Simulation summary

Compound, Space group, System, Theory, Isotropic ¹⁷O hyperfine coupling a [MHz], Axial ¹⁷O hyperfine coupling b (A∥ = a + 2b) [MHz], Quadrupole coupling eQVzz/h of ¹⁷O [MHz], Field-gradient asymmetry η, Net spin on the atom (in its Voronoi cell) [electrons], Net s spin on the atom (in its PAW sphere) [electrons]
quartz (silicon dioxide), "P3₂21, no. 154", "Au on the Si site, charge +1, spin 1, about C1 symmetry, nucleus: O with 2 Si at 1.59 to 1.63 Å, 4.06 Å from the atom with the most spin", HSE06, -1.97, -4.81, -4.72, 0.15, 0.052, 0.001